{"formula": "4H-CSi", "sg": "No. 186", "case": "B–F complex (B(C)–F(i)), 4H polytype, charge +1, spin 1/2, on the quasi-cubic site of C, about Cs symmetry, nucleus: B with 1 F at 1.43 Å and 3 Si at 1.92 to 2.08 Å, part of the defect and with the most spin", "xc": "HSE", "nuclear quadrupole coupling constant of ¹¹B [MHz]": -3.61, "asymmetry parameter η": 0.64, "spin-up minus spin-down electron count in the atom's Voronoi cell [electrons]": 0.375, "net s-electron spin within the atom's projector augmented-wave sphere [electrons]": 0.012, "p-orbital spin population in the atom's PAW sphere [electrons]": 0.218}